| Formula | Symmetry | Functional | Formation energy from the elements [eV atom⁻¹] |
|---|---|---|---|
| Cu3La3As4 | C2/m, #12 | r2SCAN meta-GGA | -1.1 |